## Fe7Ni5 [Cmmm], (061) surface
r2SCAN results
E$_{surf}$: 2.27 J m-2

## SrGa2 [P6/mmm], (10-11) surface
r2SCAN results
r2SCAN energy change on adsorption of H$_2$ without dissociation: -0.08 eV

## ordered Mg$_{0.25}$Hg$_{0.25}$Zn$_{0.5}$Se [I-42m]
derived from a search for surface states (r²SCAN+rVV10) results
remark: may differ on a face or cut of like energy
semilocal E$_g$(surface)/E$_g$(bulk): 93 %

## PbGeSe$_2$ (1 1 2) surface [Pmc2$_1$]
r²SCAN+rVV10 results
E$_{surf}$: 0.43 J m-2

## Ba16Ag8Sc7GaO32 [I4/mmm]
r2SCAN results
computed VBM–CBM gap: 2.35 eV

## Cr$_2$Rh$_3$ [I4/mmm]
r²SCAN+rVV10 results
magnetic moment: 0.00 Bohr magnetons per atom

## Na$_2$SnSe$_3$ (1 0 -2) surface [P2$_1$/c]
r2SCAN results
remark: perhaps lowered by a distortion
E$_{surf}$: 0.26 J m-2

## bismuth oxytelluride (Bi$_2$O$_2$Te) [I4/mmm], face: (0 0 1)
a learned potential, on slabs that it relaxed and DFT didn't results
area-weighted surface energy of the Wulff shape (MLIP-relaxed slabs, no DFT relaxation): 0.58 J m-2
area fraction of the dominant facet family in the Wulff shape (MLIP-relaxed slabs, no DFT relaxation): 31 %
flatness of the Wulff construction from slabs optimized with a machine-learned interatomic potential and not with DFT: 1.113
elongation of the Wulff polyhedron based on surface slabs relaxed by a machine-learned force field instead of DFT: 1
Wulff shape sphericity (MLIP-relaxed slabs, no DFT relaxation): 0.97
proportion of the equilibrium habit covered by {001} faces, based on MLP-relaxed slabs without DFT re-relaxation: 3 %

## Cu$_3$PSe$_2$S$_2$ [Pmn2$_1$], indium substituting for phosphorus (In$_{\mathrm{P}}$)
the study of a defect (r²SCAN, against HSE06's band edges) results
defect formation energy E$_f$ (E$_F$ at midgap, most favorable chemical potentials): 0.93 eV

## Ag2CdGeTe3Se [Cm], (001) surface
r2SCAN results
remark: may be polar
E$_{surf}$: 0.65 J m-2

## Ce$_2$AuO$_2$ [I4/mmm]
HSE06 results
computed VBM–CBM gap: 0.00 eV

## Ba24Zr5WO36 [P-3], (1-10) surface
r2SCAN results
ionization energy: 1.73 eV